Computed values

compound, case, theory, remark, result
"amorphous multicomponent oxide with In, Ga and Zn cations in a mole ratio of 1:1:4", "O atom (bonded to 3 Zn at 1.89 to 1.95 Å), pristine structure from quench run 6", LAK on r2SCAN geometries, such values missed their lab check; a learned potential made the glass, quadrupole coupling C_Q of ¹⁷O 4.48 MHz
α-cristobalite SiO2(101) terminated by 4.9 non-geminal single silanol groups per nm², "reaction O-WCl4* + BEt3 → O-WEtCl3* + BEt2Cl (ligand swap with a co-reactant; following O-H* + WCl5 → O-WCl4* + HCl; the grafted W is bonded to one O and one OH of the surface), 1.63 nm² surface cell", transition-state theory on HSE06-D3(BJ)//r2SCAN+rVV10, not checked against measurements; the reference surface relaxed to a lower form, "log10 of the rate constant of crossing the barrier in s⁻¹ (from the adsorbed state, 100 °C) -1.4; log10 of the rate constant of crossing the barrier in s⁻¹ (from the adsorbed state, 200 °C) 1.5; log10 of the rate constant of crossing the barrier in s⁻¹ (from the adsorbed state, 300 °C) 3.4; log10 of the rate constant of crossing the barrier in s⁻¹ (from the adsorbed state, 400 °C) 4.7"
Ge-Ge bond of the germanium cluster model Ge(GeH3)2(OH)-GeH3 undergoing oxidation by H2O2 plus NH3 in aqueous solution, "stepwise oxidation mechanism, with 3 additional explicit waters, etchant as a preformed complex at 1 M", ωB97M-V/C-PCM//B3LYP-D4, this method missed its lab check; the change with temperature is unreliable; ωB97M-V's barriers for Ge and SiGe are far above those from measured etch rates, "log10 of the Eyring rate per bond in s⁻¹ (80 °C, 1 mol/L of preassociated etchant) -5.1"
alpha-GaN, "scandium substituting for gallium paired with zinc substituting for gallium, charge 0, spin 1/2, about Cs symmetry, nucleus: Sc with 4 N at 2.06 Å, part of the defect, 5.05 Å from the atom with the most spin", DD-PBE0 on HSE06 geometries, transition-metal guests' couplings missed their lab check, isotropic ⁴⁵Sc hyperfine coupling a 11.5 MHz; axial ⁴⁵Sc hyperfine coupling b (A∥ = a + 2b) 2.89 MHz